{"compound": "O-enriched TiN(001)/monoclinic ZrO₂(010)/TiN(001) heterostructure (O excess of 5.5 nm⁻²)", "system": "Zr atom (bonded to 8 O at 2.08 to 2.51 Å; 2.1 Å from the defect's centre; 3.1 Å into the monoclinic ZrO2(010) from the electrode's outer plane) at an O vacancy (2.0 Å into the monoclinic ZrO2(010) from the electrode's outer plane) in a stack", "method": "LAK ΔSCF on r2SCAN geometries", "remark": "atoms' shifts narrowly missed their lab check; one small model of the interface; includes a wider rearrangement of the stack; atoms move off their sites; the defect has rebonded away from its first site; a final state screened by an electron from the metal, up to 1 eV under the poorly screened one; the oxide's binding energies are probably too high", "difference of the Zr 3d binding energy from that of gaseous ZrF4 (the solid's counted from the Fermi level, and the gas's from the vacuum level) [eV]": -8.76}